r²SCAN+rVV10 predicts that a neutral missing S atom (site 3 of 3) in rhombohedral WMoS₃Te (R3m, #160) (24-atom cell) has a theoretical occupied-unoccupied gap of 0.018 eV.

DFT-r2SCAN predicts that neutral interstitial O in monoclinic Sr₂CoZnO₂Se₂ (Cm, #8) (32-atom cell) has a theoretical widest gap in the density of states around E_F of 1.068 eV and a theoretical occupied-unoccupied gap of 1.068 eV.

DFT-r2SCAN gives the orthorhombic intermetallic Ca₃Pd(100) surface (Pnma, #62) (7.7 Å film) a workfunction of 2.61 eV.

DFT-r2SCAN gives Ru at the Ge position in MgGeO₃ ilmenite (1 in 8) a substitutional energy of 2.83 eV.

DFT-PBEsol gives the β-SrCN₂(101̄0) surface (3.4 Å film) a surface energy γ of 0.73 J m⁻².

DFT-PBEsol predicts that Ga at the Au position in A15 Nb₃Au (1 in 8) has a substitutional energy of -0.58 eV.

EAM (force field) predicts that Ag7Au2Cu (Pm) has a cell volume per atom of 16.5 A^3/atom.

DFT-PBEsol predicts that In at the Sn position in monoclinic Sn₂OFBr (C2/m, #12) (1 in 12) has a total magnetization of the cell of 1 Bohr magnetons and a highest spin moment of any atom of 0.218 Bohr magnetons.

HISS predicts that a (001)-oriented surface of orthorhombic zinc zirconium germanide (Zn₂ZrGe₂) (Cmcm, #63) (5.7 Å film) (remark: doubtful) has a DOS within ~0.2 eV of E_F of 0.351 states/eV per atom.

HISS predicts that a (101)-oriented surface of tetragonal barium yttrium cobalt phosphide (BaYCo₄P₄) (P4/mmm, #123) (10.6 Å film) has a workfunction of 4.62 eV.

DFT-r2SCAN predicts that tetragonal Sr₂NiPt₃SiGe₃ (P4̄m2, #115) has a cell volume per atom of 18.9 A^3/atom.

HISS predicts that Ti at the vanadium position in monoclinic magnesium vanadium oxide (MgV₂O₆) (C2/m, #12) (1 in 12) has a total magnetization of the cell of 1 Bohr magnetons and a highest spin moment of any atom of 0.695 Bohr magnetons.

PET-OMat-S+D3(BJ) (machine-learned potential) gives Cd2Sn2P3As (C2) an arithmetic mean of the Voigt and Reuss shear moduli of 28.33 GPa, a Young's modulus (Voigt–Reuss–Hill average) of 73.29 GPa, a Γ-point frequency of the computational cell's topmost phonon branch of 337.8 1/cm, an isotropic Poisson ratio (VRH) of 0.293, a v_L (polycrystal) of 4.386 km/s and a polycrystalline shear wave velocity of 2.371 km/s.

HSE12 gives the neutral O interstitial in monoclinic In₅As₂Sb₃ (C2/m, #12) (30-atom cell) a DOS within ~0.4 eV of E_F of 0.346 states/eV per atom.

vdW-DF-cx predicts that monoclinic NaZnCdInS₄ (Cm, #8) has an electron band mass of 0.18 m₀.

DFT-HSE06 predicts that Sb substituting for P in RbPS3 (Immm) (1 in 8) has a theoretical widest gap in the density of states around E_F of 2.703 eV and a theoretical occupied-unoccupied gap of 2.703 eV.

DFT-r2SCAN gives Fe at the Hg position in cubic mercury telluride (HgTe) (F4̄3m, #216) (1 in 16) (remark: doubtful) a substitutional energy of 0.61 eV.

DFT-PBEsol predicts that the (0001) surface of Pt2Te (P63/mmc) (17.4 Å film) has a surface energy γ of 2.09 J m⁻².

DFT-r2SCAN predicts that Pb at the Ga position in Heusler MnRu₂Ga (1 in 8) (remark: not the ground state) has a substitutional energy of 2.28 eV.

r²SCAN+D3(BJ)-ATM+SOC gives the (001) surface of Sc6Ru5Ge (Immm) (6.7 Å film) a DOS within ~0.2 eV of E_F of 1.081 states/eV per atom.

vdW-DF3-opt1 predicts that a (100) film of Pb2SnS3 (about 8 Å thick ({110} on the underlying cubic axes)) has an electron affinity of 3.65 eV.

DFT-r2SCAN predicts that a (010) film of Ti2Nb2In (about 11 Å thick (on the ordered crystal's own axes), with Al for the outermost In) (remark: doubtful: the cells may be in different spin or electronic states, so their differences needn't come from the stated change) has a DOS within ~0.2 eV of E_F of 0.848 states/eV per atom.

DFT-r2SCAN gives monoclinic La₃PS₂ (C2/m, #12) an E_form of -2.29 eV atom⁻¹.

MACE-MPA-0 (machine-learned potential) predicts that tetragonal calcium rhodium nickel silicide (CaRhNiSi₂) (I4̄m2, #119) (remark: without LO-TO splitting) has a highest optical phonon frequency at Γ of 310 1/cm.

r²SCAN+D3(BJ)-ATM gives a two-dimensional (2D) nanosheet of monoclinic W₂ReS₃Se₃ (Cm, #8) (1 layer) (remark: doubtful: it includes the strain energy of another functional's geometry) an E_form of -0.56 eV atom⁻¹.

DFT-r2SCAN gives a (110)-oriented surface of monoclinic lanthanum copper fluoride (LaCu₂F₆) (C2/m, #12) (7.4 Å film) a surface energy γ of 0.33 J m⁻².

DFT-PBEsol gives monoclinic cesium thallium potassium sulfide (Cs₃TlK₄S₄) (Pm, #6) (remark: doubtful) an electron band mass of 1.55 m₀.

RS-DDH predicts that a neutral missing At atom in cubic FrAt (Pm3̄m, #221) (32-atom cell) (remark: doubtful) has a total magnetization of the cell of 1 Bohr magnetons.

DFT-HSE06 gives a neutral As vacancy in La2AsTe (R-3m) (28-atom cell) a DOS within ~0.4 eV of E_F of 0.378 states/eV per atom.

DFT-PBEsol gives Ge at the As position (site 1 of 2) in monoclinic TaNbAsP (Cc, #9) (1 in 8) a substitutional energy of 0.92 eV.

DFT-PBEsol predicts that cubic intermetallic Mg₂NiAg (Fm3̄m, #225) has a DOS within ~0.4 eV of E_F of 0.420 states/eV per atom.

HSEsol predicts that the triclinic CdGe₂O₅(010) surface (P1̄, #2) (9.9 Å film) has an electron affinity of 4.64 eV.